{"compound": "RbAlSe2O8", "space_group": "#164", "system": "under an applied pressure of 16 GPa", "method": "optB88-vdW", "mean electron mass [electron masses]": 0.55}
{"compound": "BaSrZrTiO6", "space_group": "#216", "system": "+4.5% strain along [001], no Poisson relaxation", "method": "rev-vdW-DF2", "mean electron mass [electron masses]": 0.63}